First-principles data

sapphire (Al2O3), Mg_Al defect, charge state -1, C3 symmetry by PBEsol at r2SCAN's lattice -> mean distance from Mg to 3 O neighbours (for the defect's Mg) 1.943 Å